the reaction Ru(CH2CHCHCH2)(PhEt)* → Ru(CH2CHCHCH)(PhEt)* + H* on Ru(10-15) precovered with 5.9 CO per nm², 1.69 nm² cell, PhEt: ethylbenzene by harmonic transition-state theory on optB88-vdW//rev-vdW-DF2 (remark: the same calculation in rev-vdW-DF2 missed its lab check on clean surfaces' barriers; an adsorbed state may be short-lived; may be too fast, as any rise to the separated fragments isn't counted) -> log10(kf/s⁻¹) at 200 °C 5.7, log10(kf/s⁻¹) at 300 °C 6.9, log10(kf/s⁻¹) at 400 °C 7.7
(CH3)3CNH2* → CH3C(CH2)(CH3)NH2* + H* on Cp-precovered Ir(111) (1.9 Cp/nm²), slab cell with a surface area of 1.61 nm² by harmonic transition-state theory on r2SCAN+rVV10//rev-vdW-DF2 (remark: the same calculation in rev-vdW-DF2 missed its lab check on clean surfaces' barriers; the layer has a lower arrangement that the search missed; may be too fast, as any rise to the separated fragments isn't counted) -> log10(kf/s⁻¹) at 200 °C 4.9, log10(kf/s⁻¹) at 300 °C 6.2, log10(kf/s⁻¹) at 400 °C 7.1
the reaction SiH4* → SiH3* + H* on Mo(110) precovered with 1.7 acac per nm², 1.75 nm² cell, acac: acetylacetonate by harmonic transition-state theory on rev-vdW-DF2 (remark: this method missed its lab check on clean surfaces' barriers; the layer rearranges into a higher form than its reference, and a lower one may exist; an adsorbed state may be short-lived; it may split as it lands; the search may have missed a lower arrangement of the layer; no saddle, as the path falls straight to the products) -> log10(kf/s⁻¹) at 200 °C 13.0, log10(kf/s⁻¹) at 300 °C 13.0, log10(kf/s⁻¹) at 400 °C 13.0
reaction Rh(acac)(cod)* + O* → Rh(CH3C(O)CHC(CH2)O)(cod)* + OH* on Rh(211), acac: acetylacetonate, cod: 1,5-cyclooctadiene by harmonic transition-state theory on r2SCAN+rVV10//rev-vdW-DF2 (remark: the same calculation in rev-vdW-DF2 missed its lab check on barriers; the barrier may be too low, as DFT didn't follow the whole path; the barrier may be far too high, as the path may not begin at the reactant's lowest pose; the slab's lower magnetic state isn't used) -> base-10 logarithm of the per-site forward rate constant in s⁻¹ at 200 °C and unit coverages 1.8, base-10 logarithm of the per-site forward rate constant in s⁻¹ at 300 °C and unit coverages 3.7, base-10 logarithm of the per-site forward rate constant in s⁻¹ at 400 °C and unit coverages 5.0, log10 of the reverse rate constant in s⁻¹ at 300 °C, per site at unit coverages -2.3
reaction SiH2Cl2* → SiH2Cl* + Cl* on Si-terminated IrSi(011) (axes b < a < c) precovered with 2.5 CH2CHCH2 per nm², slab cell with a surface area of 1.57 nm² by harmonic transition-state theory on rev-vdW-DF2 (remark: this method missed its lab check on clean surfaces' barriers; DFT didn't follow the whole path) -> log10(kf/s⁻¹) at 200 °C 6.9, log10(kf/s⁻¹) at 300 °C 7.6, log10(kf/s⁻¹) at 400 °C 8.1, log10 of the reverse rate constant in s⁻¹ at 300 °C, per site at unit coverages -4.8, log₁₀ of the reaction probability per gas-surface collision at 300 °C, without blocking by the layer -5.2
the reaction Al(N(CH3)2)2* → Al(N(CH3)2)* + N(CH3)2* on Al/Ru-terminated RuAl(110) by harmonic transition-state theory on optB88-vdW//rev-vdW-DF2 (remark: the same calculation in rev-vdW-DF2 missed its lab check on barriers) -> log10(kf/s⁻¹) at 200 °C 8.3, log10(kf/s⁻¹) at 300 °C 9.4, log10(kf/s⁻¹) at 400 °C 10.2, log10 of the reverse rate constant in s⁻¹ at 300 °C, per site at unit coverages 10.1
the reaction CH4* → CH3* + H* on Mo/Si-terminated tetragonal MoSi2(110) by harmonic transition-state theory on RPBE//rev-vdW-DF2 (remark: the reactant is unbound in this method, so this means little) -> log10(kf/s⁻¹) at 200 °C 1.8, log10(kf/s⁻¹) at 300 °C 3.5, log10(kf/s⁻¹) at 400 °C 4.7
the reaction Si2H6* → 2 SiH3* on Si-terminated CoSi2(111) precovered with 3.4 acac per nm², 1.49 nm² cell, acac: acetylacetonate by harmonic transition-state theory on rev-vdW-DF2 (remark: this method missed its lab check on clean surfaces' barriers; the layer has a lower arrangement that the search missed; the barrier may be too high, as the path starts above the reactants' lowest state; the surface itself rearranges; the layer rearranges into a higher form than its reference, and a lower one may exist; the barrier may be too low, as DFT didn't follow the whole path) -> log10(kf/s⁻¹) at 200 °C -5.9, log10(kf/s⁻¹) at 300 °C -2.9, log10(kf/s⁻¹) at 400 °C -0.7, log₁₀ of the reaction probability per gas-surface collision at 300 °C, without blocking by the layer -15.7
CH3Cl(ads) → CH3(ads) + Cl(ads) on Al-terminated D023-ZrAl3(110) by harmonic transition-state theory on optB88-vdW//rev-vdW-DF2 (remark: the same calculation in rev-vdW-DF2 missed its lab check on barriers) -> log10(kf/s⁻¹) at 200 °C 10.0, log10(kf/s⁻¹) at 300 °C 10.6, log10(kf/s⁻¹) at 400 °C 11.0, log10 of the reverse rate constant in s⁻¹ at 300 °C, per site at unit coverages -7.6, log₁₀ of the surface reaction probability per collision from the gas phase at 300 °C -0.8